ZrSi–AlGaAs$_{2}$(110) interface by r2SCAN with HSE06 band edges (remark: this method failed a lab check: a barrier's change between two contacts on one III–V crystal; this method failed a lab check: a barrier's change between two nitrides or other such compounds on Si or Ge) → Φ$_{Bn}$ 0.85 eV, Φ$_{Bp}$ 0.89 eV
ScPd$_{3}$(100)/RuS$_{2}$(100) contact by r2SCAN+rVV10 with HSE06 band edges (remark: this method failed a lab check: a barrier's change between two metals on one substrate) → Φ$_{Bn}$ 0.17 eV, Φ$_{Bp}$ 1.58 eV
HfB2 on Ge(111) by r2SCAN with HSE06 band edges (remark: this method failed its lab check) → Φ$_{Bn}$ 0.67 eV, Φ$_{Bp}$ -0.01 eV
crystalline Mo$_{3}$ZrC$_{4}$/a-HfSiO$_{4}$ gate stack, interfacial oxygen 4.5 nm⁻² by r²SCAN (remark: a learned potential made the glass) → work function of the metal surface exposed by separating the interface 4.985 eV